Simulation summary

1. Ga₂Ir₂Fe₂TiHf (space group P4̄m2), In at the Ga position (site 1 of 2), 1 in 8: HSE06 computed maximum bandgap in the neighbourhood of the Fermi energy 1.178 eV, computed electronic gap between occupied and empty levels 1.178 eV
2. aluminum(III) oxide (space group Pm), Sn at the Al position (site 6 of 6), 1 in 12: r²SCAN+rVV10 net magnetic moment of the simulation cell (spin only) 1 Bohr magnetons, max. atomic spin moment m_s 0.190 Bohr magnetons
3. strontium yttrate (space group Cmcm): PBEsol formation energy per atom -3.4 eV per atom
4. calcium hafnium oxide (space group R3̄), (101̄1) surface plane, 9.1 Å film: OFR2 ionization potential (IP) 5.0 eV
5. Ga₄Mo₇TaC₄ (space group Aem2), far pair: r²SCAN+SOC DOS within ~0.4 eV of E_F 0.547 states/eV per atom
6. InBi₃S₆ (space group Cmc2₁), neutral Bi vacancy (site 1 of 2), 40-atom cell, from the pure elements: r²SCAN+SOC formation enthalpy 2.9 eV
7. Ca5Au4Ge (space group P4/mmm), (101) surface, 10.4 Å film: r2SCAN work function Φ 3.3 eV
8. Ni₅Co₄ (space group I4/mmm), (100) surface plane, 14.7 Å film: MACE-MPA-0 (machine-learned potential) surface energy 2.7 J m-2
9. disodium hexachloropalladate, nanosheet: PBEsol computed maximum bandgap in the neighbourhood of the Fermi energy 1.919 eV, computed electronic gap between occupied and empty levels 1.919 eV
10. cubic mercury(II) telluride (space group F4̄3m), Zr at the Hg position, 1 in 16: r2SCAN (remark: doubtful: the moment doesn't fit the electron count, so bands are partly filled on this k-mesh) net magnetic moment of the simulation cell (spin only) 1.75 Bohr magnetons, max. atomic spin moment m_s 0.831 Bohr magnetons
11. FrBrCl₃ (space group P1), neutral Cl vacancy (site 1 of 6), 30-atom cell: r2SCAN net magnetic moment of the simulation cell (spin only) 1 Bohr magnetons, max. atomic spin moment m_s 0.493 Bohr magnetons
12. SnCoTi (space group P6₃/mmc): MACE-MPA-0 (machine-learned potential) Voigt–Reuss–Hill shear modulus 33.57 GPa, E_VRH 93.70 GPa, elastic stiffness coefficient c11 224.5 GPa, elastic stiffness coefficient c12 190.1 GPa, elastic stiffness coefficient c13 86.99 GPa, elastic stiffness coefficient c33 202.3 GPa
13. SnIn₄Mg₇ (space group P3̄m1), neutral Mg vacancy (site 4 of 4), 48-atom cell: PBEsol DOS within ~0.4 eV of E_F 0.371 states/eV per atom
14. Rb2HgC4N4 (space group I41/amd), neutral C-on-N antisite, 44-atom cell, from the pure elements: HSE06 formation enthalpy 5.1 eV
15. InZnPt (space group F4̄3m), (110) surface plane, 6.5 Å film: PBEsol work function Φ 4.3 eV
16. Sn₂Hf₆Ge (space group P6̄2m): WC computed band-gap energy 0.0 eV